Calculated properties

crystal	system	method	remark	result
GaAs (001) (beta2(2x4) reconstruction, otherwise clean)	reaction Cl* + H* → HCl(g) (recombinative desorption) at a threefold atom at the trench's edge and the dimer atom that it bears (Ga-Cl and As-H), 2.55 nm² slab cell	ωB97M-V//r²SCAN+rVV10	r2SCAN+rVV10 missed its lab check on barriers	activation barrier 1.56 eV; reverse barrier (from the adsorbed products) 0.42 eV; overall barrier (largest rise from any state to a later one, desorption included) 1.56 eV
vacant Al site on the Al-terminated (201) facet of Al8Mo3 in the C2/m structure	most favorable surface distortion found within the unreconstructed surface's cell, bulk β = 101°	DFT-PBEsol	not checked against measurements; its lowest form is 3 × Al vacancy plus 2 × Al adatom; a lower form of the defect may exist; may depend on the cell's size; this form of the face wouldn't be stable in equilibrium	effective formation energy (against the bulk, stoichiometric crystal at 300 °C) 0.09 eV
reaction Ta((CH3)3CN)(N(CH3)2)3* → Ta(CH3C(CH2)(CH3)N)(N(CH3)2)3* + H* on Al-terminated Al3Ta(110)	-	harmonic transition-state theory on RPBE//rev-vdW-DF2	-	log10 of the backward rate constant in s⁻¹ (300 °C, per site at unit coverages) 2.2; log10 of the reaction probability per collision from the gas (300 °C) -25.6
reaction Ir(Me-amd)(CO)* → Ir(CO)* + Me-amd* on Al/Ir-terminated IrAl(110)	Me-amd: N,N'-dimethylacetamidinate	optB88-vdW//rev-vdW-DF2	this method puts whole depositions too far uphill	reaction energy (each species adsorbed separately) 0.42 eV